First-principles data

| compound | symmetry | system | method | remark | d_min(Sr–F) at peak stress (neighbor pairs of the unstrained lattice) [Å] | length of the longest original Sr–F bond at the stress maximum [Å] | min. F-F distance at max. stress (neighbors defined at zero strain) [Å] | max. F-F interatomic distance at max. stress (zero-strain neighbor list) [Å] |
|---|---|---|---|---|---|---|---|---|
| SrF2 | Fm-3m | fluorite-type structure, in shear on (111) along [11-2], other stresses relaxed | r²SCAN | past the first instability in r2SCAN | 2.41 | 2.83 | 2.47 | 3.24 |